PBEsol run on SrIn2O4 (#5) finished: theoretical smallest direct gap = 1.420 eV; vs experiment: SrIn2O4 (tunnel structure, Pnma): band gap = 3.6 eV
HSE12 run on YNbO4 (#12) finished: theoretical smallest direct gap = 5.931 eV; vs experiment: YNbO4 (C2/c): optical gap = 4.3 eV (luminescence excitation spectrum)
DD-r2SCANH+SOC run on Rb3TeF (#221), +2% biaxial strain in the (001) plane finished: theoretical smallest direct gap = 3.786 eV
HSE06 run on GaAl2P2Sb (Imm2) finished: theoretical smallest direct gap = 1.481 eV, hole mass (harmonic mean over directions) = 0.254 m_e